Calculated properties

optPBE-vdW run on Mo3VTe8 (P-6m2), Se substituting for Te (site 3 of 4), 1 in 24 finished: energy of substitution = -0.53 eV
SevenNet-l3i5 (machine-learned potential) run on Mn3SnC (Cmcm) finished: K_0 = 161 GPa